With r2SCAN, we obtain for Ca3Zn2Ge2 (C2/m) an average QTAIM atomic volume of Ca of 14.9 Å3, an average QTAIM atomic volume of Zn of 23.7 Å3 and an average QTAIM atomic volume of Ge of 35.3 Å3. With r2SCAN+rVV10, we obtain for La6As5Te (C2/m) a L* value of 64, a CIE a* of 3, a CIELAB b* of 0.00 and a CIELAB chroma C* of 3. With r2SCAN, we obtain for BaAlSn (P6_3/mmc) an electric field gradient V_zz at Al of 0.48 ×10²¹ V/m², a η_Q(Al) of 0.00, an absolute value of eQV_zz/h at the aluminum nucleus of 1.70 MHz, a maximum aluminum nuclear quadrupole resonance (NQR) frequency of 0.511 MHz, an electric field gradient V_zz at Sn of -3.70 ×10²¹ V/m² and a η_Q(Sn) of 0.00. Calculations on Sc5Mg2Rh2Pt (P4/mbm) with r2SCAN yield a number of electrons in occupied 3d states per Sc atom of 1.9, a DOS-weighted average of E − E_F over occupied Sc 3d states of -1.95 eV, a number of electrons in occupied 4d states per Rh atom of 8.5, a DOS-weighted average of E − E_F over occupied Rh 4d states of -2.79 eV, a number of electrons in occupied 5d states per Pt atom of 9.0 and a DOS-weighted average of E − E_F over occupied Pt 5d states of -3.82 eV.